Q: What does r2SCAN+rVV10 give for La$_4$Sb$_2$O in I4/mmm?
A: The E$_f$ is -1.75 eV atom⁻¹.